First-principles data

ordered BaZr0.5Hf0.5O3 (space group P4/mmm) / GGA-PBE / compression modulus 155 GPa
PtZrSi2 (space group Pmn21) / PET-OMAD-S (machine-learned potential) / compression modulus 162 GPa
WGe2SiO8 (space group Cmm2) / DFT-LDA / compression modulus 216 GPa
NbZrCN (space group P4/mmm) / GGA-PBEsol / compression modulus 290 GPa
ordered Ta0.125Nb0.875N (space group P2/m) / MACE-MPA-0 (machine-learned potential) / compression modulus 287 GPa
Ni3Co3Fe2 (space group P-4m2) / PET-OMat-S (machine-learned potential) / compression modulus 175 GPa
VNbSm2O8 (space group I-4) / SevenNet-0 (machine-learned potential) / compression modulus 124 GPa
VCoSi2 (space group P4/mmm) / PET-OMat-S (machine-learned potential) / compression modulus 181 GPa
ordered Ga0.5Al0.5As0.5Sb0.5 (space group Pmm2) / GGA-PBE / compression modulus 54 GPa
BaSnZr2O6 (space group Pmm2) / MACE-MPA-0 (machine-learned potential) / compression modulus 132 GPa
TiVMn (space group Imma) / MACE-MPA-0 (machine-learned potential) / compression modulus 182 GPa
Ni2In2SnSb (space group P-4m2) / MACE-MPA-0 (machine-learned potential) / compression modulus 71 GPa
AlPt (space group Pm-3m), lattice fixed to that of NiAl / GGA-PBEsol / compression modulus 466 GPa
Ga5ScN6 (space group P3m1) / PET-MAD-S 1.6 (machine-learned potential) / compression modulus 177 GPa
InY2N3 (space group P-3m1) / MACE-MPA-0 (machine-learned potential) / compression modulus 154 GPa
ordered Mg0.2Cd0.4Zn0.4O (space group C2/m) / MACE-MPA-0 (machine-learned potential) / compression modulus 142 GPa